First-principles data

| compound | symmetry | method | remark | magnetic moment per atom [Bohr magnetons per atom] |
|---|---|---|---|---|
| AlZn$_2$O$_2$N | Pca2$_1$ | r²SCAN | - | 0.0 |
| La8NiIr5 | I-4 | r²SCAN | - | 0.0 |
| MoScSi | P4/nmm | r²SCAN | the magnetic order is undecided | 0.1 |
| CsNaHfTe3 | C2/c | r²SCAN | - | 0.0 |
| Fe13Pt3 | Pm-3m | r²SCAN | - | 2.4 |
| MgCd3S4 | P-43m | r2SCAN+rVV10 | - | 0.0 |
| MnNiCa$_3$O$_6$ | R$\bar{3}$c | r²SCAN | - | 0.0 |
| Hf2ZrCo2Si3 | Cmcm | r²SCAN | - | 0.2 |
| GaZn$_3$TlO$_6$ | R3m | r²SCAN | - | 0.0 |
| PdCaBa$_3$ | Cm | LDA | - | 0.0 |
| monoclinic NbAlO$_4$ | - | r²SCAN | - | 0.0 |
| Sr$_5$Si$_2$Bi | I4/mcm | r2SCAN+rVV10 | the magnetic order is undecided | 0.1 |
| Na$_2$SiS$_3$ | Cmc2$_1$ | r²SCAN | - | 0.0 |
| Mg3Ga2S6 | R-3m | r²SCAN | - | 0.0 |
| MnCN2 | R-3m | r²SCAN | - | 0.0 |
| K8Bi2Te | Immm | HSE | - | 0.0 |